Mg4TeSe3 (space group Pm-3m), H_{i} defect / r²SCAN+rVV10, against HSE06's band edges / donor transition level below the conduction band minimum 0.28 eV / defect acceptor level above the valence band edge 1.74 eV / deepest defect energy level (above the VBM or below the CBM, whichever is closer) 0.28 eV / H⁺ interstitial formation energy at the valence band edge 0.58 eV
Ag2PdCl4 (space group Pbca), S_{Cl} defect / r²SCAN+rVV10, against HSE06's band edges / donor transition level below the conduction band minimum 1.82 eV / acceptor transition level of the dopant relative to the valence-band maximum 1.25 eV / deepest defect energy level (above the VBM or below the CBM, whichever is closer) 1.24 eV
BiSbO3 (space group P2_1/c), Sn_{Sb} defect / r²SCAN, against HSE06's band edges / donor transition level below the conduction band minimum 1.91 eV / defect acceptor level above the valence band edge 1.47 eV / deepest defect energy level (above the VBM or below the CBM, whichever is closer) 1.47 eV
ErOF (space group Pnma), Vac_{F} defect / r²SCAN, against HSE06's band edges (remark: 4f levels left out) / donor transition level below the conduction band minimum 2.42 eV / defect acceptor level above the valence band edge 5.44 eV / deepest defect energy level (above the VBM or below the CBM, whichever is closer) 2.42 eV
MgAlAsTe (space group Pca2_1), Ge_{As} defect / r²SCAN, against HSE06's band edges / donor transition level below the conduction band minimum 2.42 eV / Ge acceptor level above the valence band maximum 1.02 eV / deepest defect energy level (above the VBM or below the CBM, whichever is closer) 1.02 eV
ZnBeTe2 (space group I-42d), H_{i} defect / r²SCAN, against HSE06's band edges / donor transition level below the conduction band minimum 1.83 eV / defect acceptor level above the valence band edge 0.97 eV / deepest defect energy level (above the VBM or below the CBM, whichever is closer) 0.97 eV / H⁺ interstitial formation energy at the valence band edge 1.31 eV
AgHg2BSe4 (space group I-4), interstitial H / a hydrogen-like model (on r²SCAN's band mass) (remark: a hydrogen-like estimate) / donor transition level below the conduction band minimum 0.00 eV / deepest defect energy level (above the VBM or below the CBM, whichever is closer) 0.00 eV
Be2Si2BAs5 (space group I-42d), H_{i} defect / r²SCAN+rVV10, against HSE06's band edges / donor transition level below the conduction band minimum 1.22 eV / defect acceptor level above the valence band edge 0.82 eV / deepest defect energy level (above the VBM or below the CBM, whichever is closer) 0.65 eV / H⁺ interstitial formation energy at the valence band edge 1.40 eV
MgTe (space group F-43m), Sb_{Te} defect / r²SCAN+rVV10, against HSE06's band edges / donor transition level below the conduction band minimum 2.84 eV / defect acceptor level above the valence band edge 1.22 eV / deepest defect energy level (above the VBM or below the CBM, whichever is closer) 1.22 eV / acceptor PL peak energy 1.67 eV / classical carrier capture barrier ΔE_b 1.57 eV
Sr8Bi3SbO18 (space group P-1), Na on Sr's site / r²SCAN, against HSE06's band edges / donor transition level below the conduction band minimum 1.19 eV / defect acceptor level above the valence band edge 0.91 eV / deepest defect energy level (above the VBM or below the CBM, whichever is closer) 0.91 eV
ScAlO3 perovskite (space group Pnma), Cl_{i} defect / r²SCAN, against HSE06's band edges / donor transition level below the conduction band minimum 3.66 eV / defect acceptor level above the valence band edge 2.92 eV / deepest defect energy level (above the VBM or below the CBM, whichever is closer) 2.92 eV
AsSe2 (space group C2), H_{i} defect / r²SCAN+rVV10, against HSE06's band edges / donor transition level below the conduction band minimum 0.91 eV / defect acceptor level above the valence band edge 0.86 eV / deepest defect energy level (above the VBM or below the CBM, whichever is closer) 0.86 eV / H⁺ interstitial formation energy at the valence band edge 0.64 eV
MgSiO3 (space group Pbcn), N_{O} defect / r²SCAN, against HSE06's band edges / donor transition level below the conduction band minimum 5.76 eV / defect acceptor level above the valence band edge 2.73 eV / depth of the deepest N level 2.73 eV
CdSiN2 (space group Pna2_1), C_{N} defect / r²SCAN+rVV10, against HSE06's band edges / donor transition level below the conduction band minimum 2.41 eV / acceptor transition level of the dopant relative to the valence-band maximum 1.42 eV / deepest defect energy level (above the VBM or below the CBM, whichever is closer) 1.42 eV
GaP2O2N3 (space group Pbam), Si on Ga's site / r²SCAN, against HSE06's band edges / donor transition level below the conduction band minimum 0.58 eV / defect acceptor level above the valence band edge 4.01 eV / deepest defect energy level (above the VBM or below the CBM, whichever is closer) 0.58 eV
NiHf3S6 (space group P2_1/m), H_{i} defect / r²SCAN, against HSE06's band edges / donor transition level below the conduction band minimum 0.22 eV / deepest defect energy level (above the VBM or below the CBM, whichever is closer) 0.22 eV / defect acceptor level above the valence band edge 0.93 eV / H⁺ interstitial formation energy at the valence band edge 0.78 eV
KTl7U2O10 (space group Pm), N_{O} defect / r²SCAN, against HSE06's band edges / donor transition level below the conduction band minimum 2.17 eV / deepest defect energy level (above the VBM or below the CBM, whichever is closer) 0.57 eV / acceptor transition level of the dopant relative to the valence-band maximum 0.57 eV
CdZnTeSe (space group R3m), H_{i} defect / r²SCAN, against HSE06's band edges / donor transition level below the conduction band minimum 0.36 eV / defect acceptor level above the valence band edge 1.24 eV / deepest defect energy level (above the VBM or below the CBM, whichever is closer) 0.36 eV / H⁺ interstitial formation energy at the valence band edge 0.98 eV
Cu3In2AlTe6 (space group I-42d), H_{i} defect / r²SCAN+rVV10, against HSE06's band edges / donor transition level below the conduction band minimum 0.87 eV / defect acceptor level above the valence band edge 0.51 eV / deepest defect energy level (above the VBM or below the CBM, whichever is closer) 0.51 eV / H⁺ interstitial formation energy at the valence band edge 1.37 eV
CaZnGeO4 (space group Pnma), Co_{Zn} defect / r²SCAN, against HSE06's band edges / donor transition level below the conduction band minimum 2.54 eV / deepest defect energy level (above the VBM or below the CBM, whichever is closer) 1.90 eV
HgZnSeS (space group R3m), H_{i} defect / a hydrogen-like model (on r²SCAN's band mass) (remark: a hydrogen-like estimate) / donor transition level below the conduction band minimum 0.01 eV / deepest defect energy level (above the VBM or below the CBM, whichever is closer) 0.01 eV
Ca2WO5 (space group P2_1/c), F_{i} defect / r²SCAN, against HSE06's band edges / donor transition level below the conduction band minimum 2.56 eV / deepest defect energy level (above the VBM or below the CBM, whichever is closer) 1.66 eV / defect acceptor level above the valence band edge 1.66 eV
Ca4BiI5 (space group C2/m), H_{i} defect / r²SCAN+rVV10, against HSE06's band edges / donor transition level below the conduction band minimum 1.31 eV / defect acceptor level above the valence band edge 0.65 eV / deepest defect energy level (above the VBM or below the CBM, whichever is closer) 0.65 eV
GaAl4N5 (space group I-4), Na_{i} defect / r²SCAN, against HSE06's band edges / donor transition level below the conduction band minimum 0.12 eV / defect acceptor level above the valence band edge 4.53 eV / deepest defect energy level (above the VBM or below the CBM, whichever is closer) 0.12 eV